DFT results

## amorphous Al46K25Si16Sr13 oxide
r2SCAN+rVV10 results
remark: a learned potential made the glass
density: 2.82 g/cm³